DFT results

Compound	Symmetry	System	Method	Remark	Result
ordered CaS0.75Se0.25	Pm-3m, #221	-	HSE06	-	theoretical band gap 3.28 eV
antiperovskite Co3PdN	-	-	r2SCAN	without LO-TO splitting	highest zone-center phonon 607 cm-1
GaPOTeSe2	P1, #1	-	PBEsol	-	electron effective mass 0.63 m_e
TaWGe (tantalum tungsten germanide)	P4/nmm, #129	lattice fixed to that of TaVGe	HSE06	-	density of states within about 0.2 eV of the Fermi level 0.439 states/eV per atom
Ti3VSi2 (titanium vanadium silicide)	Cmmm, #65	-	LDA	-	density of states within about 0.2 eV of the Fermi level 0.778 states/eV per atom
ordered Sn0.1Si0.3Ge0.6	Cm, #8	pressure: 4 GPa	HSE06	-	theoretical smallest direct gap 1.089 eV
ordered Mg0.5Cd0.5Te	P-4m2, #115	-	r2SCAN	-	mean lattice thermal conductivity at 300 K 6.152 W/(m K); lattice thermal conductivity across the c axis at 300 K 6.432 W/(m K); lattice thermal conductivity along the c axis at 300 K 5.592 W/(m K); mean lattice thermal conductivity at 300 K with a single isotope of each element 6.313 W/(m K)
ordered Sn0.4Ge0.6S0.4Te0.6	Cm, #8	[100] axis strained uniaxially by +0.5%	HSE06	-	volume 27.0 Å³/atom
ordered Ta0.25Nb0.75Cr2	P-4m2, #115	-	MS-PBEl	-	volume 13.6 Å³/atom
intermetallic Ta2TiNi	P4mm, #99	lattice fixed to that of Zr2TiNi	PBEsol	-	resistivity times mean free path, ρλ (in the basal plane) 10.46 10⁻¹⁶ Ω m²; resistivity times mean free path, ρλ (along c) 20.06 10⁻¹⁶ Ω m²
intermetallic TaVWRu	P4mm, #99	[110] axis strained uniaxially by -4.5%	r2SCAN	without LO-TO splitting	highest zone-center phonon 306 cm-1
intermetallic CoNi3Al2	P2/m, #10	-	HSE06	-	density of states within about 0.2 eV of the Fermi level 0.268 states/eV per atom; spin polarisation near the Fermi level -5.03 %; largest spin moment on one atom 2.220 μB